With PBE+D3(BJ), we obtain for bismuth telluride (Bi₂Te₃) in R-3m (biaxially strained by +2.4% in the (0001) plane, cell otherwise fixed) a lowest optical-branch frequency at the BZ center (negative for an imaginary mode) of 38.91 cm⁻¹.
Calculations on InGaN2 in P3m1 (at 6 GPa) with GFN1-xTB (tight binding) yield a lowest optical-branch frequency at the BZ center (negative for an imaginary mode) of 74.99 cm⁻¹.
With GGA-PBE, we obtain for cuprite copper(I) oxide a lowest optical-branch frequency at the BZ center (negative for an imaginary mode) of 62.59 cm⁻¹.
Calculations on InAlPAs in P3m1 with PET-OMAD-S (machine-learned potential) yield a lowest optical-branch frequency at the BZ center (negative for an imaginary mode) of 62.11 cm⁻¹.
Calculations on NaAgCl₂ in P4/mmm with MACE-MPA-0+D3(BJ) (machine-learned potential) yield a lowest optical-branch frequency at the BZ center (negative for an imaginary mode) of 50.60 cm⁻¹.
With PBE+D3(BJ), we obtain for yttrium iodide (YI₃) in P-31m (cell parameters taken from BiI₃) a lowest optical-branch frequency at the BZ center (negative for an imaginary mode) of 39.29 cm⁻¹, an average ε_∞ of 4.434, a direction-averaged n(0) of 2.106 and a birefringence Δn (n_e − n_o) of -0.133.
Calculations on CdHgZn2S4 in P3m1 (+1.2% biaxial strain in the (0001) plane) with SevenNet-0 (machine-learned potential) yield a lowest optical-branch frequency at the BZ center (negative for an imaginary mode) of 31.69 cm⁻¹.
With SevenNet-l3i5 (machine-learned potential), we obtain for BiInGa₂O₆ in P-3m1 a lowest optical-branch frequency at the BZ center (negative for an imaginary mode) of 57.98 cm⁻¹.
With PET-OMat-S (machine-learned potential), we obtain for Ti5CN4 in C2/m a lowest optical-branch frequency at the BZ center (negative for an imaginary mode) of 186.6 cm⁻¹.
Calculations on SiGe in P1 with r²SCAN yield a lowest optical-branch frequency at the BZ center (negative for an imaginary mode) of 102.7 cm⁻¹.
Calculations on ordered Ge₀.₅Si₀.₅S₂ in P-4m2 with SevenNet-l3i5+D3(BJ) (machine-learned potential) yield a lowest optical-branch frequency at the BZ center (negative for an imaginary mode) of 37.86 cm⁻¹.
Calculations on Hg₂ZnTe₃ in C2 with r2SCAN+SOC yield a lowest optical-branch frequency at the BZ center (negative for an imaginary mode) of 25.15 cm⁻¹.
With GGA-PBE, we obtain for Al₂CS in R3m a lowest optical-branch frequency at the BZ center (negative for an imaginary mode) of 149.7 cm⁻¹.
With PET-OMAD-S+D3(BJ) (machine-learned potential), we obtain for Ga₂AlAs₃ in Imm2 (under biaxial strain of -1% in the (001) plane) a lowest optical-branch frequency at the BZ center (negative for an imaginary mode) of 67.64 cm⁻¹.
With Stillinger-Weber (force field), we obtain for Cd3SSeTe in P3m1 (+1.5% biaxial strain in the (0001) plane) a lowest optical-branch frequency at the BZ center (negative for an imaginary mode) of 53.98 cm⁻¹.
With GGA-PBEsol, we obtain for Co₄Mn₃Al in Im-3m a lowest optical-branch frequency at the BZ center (negative for an imaginary mode) of 169.2 cm⁻¹.
Calculations on PtAl₃ in P4/mmm (cell parameters taken from CuAl₃) with PET-OMat-S (machine-learned potential) yield a lowest optical-branch frequency at the BZ center (negative for an imaginary mode) of 94.34 cm⁻¹.
With rigid-ion Morse (force field), we obtain for t-zirconium dioxide (remark: doubtful) a lowest optical-branch frequency at the BZ center (negative for an imaginary mode) of 211.3 cm⁻¹.
With GGA-PBEsol, we obtain for silicon carbide (SiC) in P3m1 (under biaxial strain of +2.4% in the (10-10) plane) a lowest optical-branch frequency at the BZ center (negative for an imaginary mode) of 159.7 cm⁻¹, an average ε_∞ of 7.266 and a direction-averaged n(0) of 2.696. In experiments on unstrained SiC (phase not stated), the refractive index is 2.6 (at 1060 nm, 298 K). In experiments on unstrained SiC (α), the electronic permittivity is 6.7 (from n squared).
Calculations on GaAl₂PAs₂ in Imm2 (cell parameters taken from InAl₂PAs₂) with GGA-PBE yield a lowest optical-branch frequency at the BZ center (negative for an imaginary mode) of 99.21 cm⁻¹.
Calculations on Sc₂Zn₂CP₂ in P-6m2 with PET-OMAD-S (machine-learned potential) yield a lowest optical-branch frequency at the BZ center (negative for an imaginary mode) of 96.09 cm⁻¹.
With AM05, we obtain for ScTa in P4/mmm a lowest optical-branch frequency at the BZ center (negative for an imaginary mode) of 36.16 cm⁻¹.
With GFN1-xTB (tight binding), we obtain for 2H-germanium (biaxially strained by +3.6% in the (0001) plane, cell otherwise fixed) a lowest optical-branch frequency at the BZ center (negative for an imaginary mode) of 54.11 cm⁻¹.
With SevenNet-0 (machine-learned potential), we obtain for Al2O2Se in I4/mmm a lowest optical-branch frequency at the BZ center (negative for an imaginary mode) of -136.3 cm⁻¹.
With GGA-PBEsol, we obtain for Sn₂SbI in P-6m2 a lowest optical-branch frequency at the BZ center (negative for an imaginary mode) of 50.47 cm⁻¹.
Calculations on GaAl2Sb3 in I-4m2 (+1% uniaxial strain along [001]) with GGA-PBEsol yield a lowest optical-branch frequency at the BZ center (negative for an imaginary mode) of 53.19 cm⁻¹.
With CHGNet 0.3.0 (machine-learned potential), we obtain for ThPt2Si2 in P4/nmm (-3% biaxial strain in the (001) plane) a lowest optical-branch frequency at the BZ center (negative for an imaginary mode) of 34.63 cm⁻¹.
Calculations on InGaPAs in P-4m2 (biaxially strained by +1.5% in the (001) plane, cell otherwise fixed) with LDA yield a lowest optical-branch frequency at the BZ center (negative for an imaginary mode) of 51.10 cm⁻¹.
Calculations on monoclinic NaOH in P21/m with PET-OMAD-S (machine-learned potential) yield a lowest optical-branch frequency at the BZ center (negative for an imaginary mode) of -288.9 cm⁻¹.
Calculations on Hg₂Nb₂O₇ pyrochlore (under biaxial strain of +0.5% in the (001) plane) with GGA-PBEsol yield a lowest optical-branch frequency at the BZ center (negative for an imaginary mode) of -106.6 cm⁻¹.
With bond-order (force field), we obtain for wurtzite zinc telluride (uniaxially strained by -2% along [0001]) a lowest optical-branch frequency at the BZ center (negative for an imaginary mode) of 61.09 cm⁻¹.
Calculations on delta1-molybdenum mononitride (under biaxial strain of -3% in the (0001) plane) with GGA-PBE yield a lowest optical-branch frequency at the BZ center (negative for an imaginary mode) of 514.8 cm⁻¹.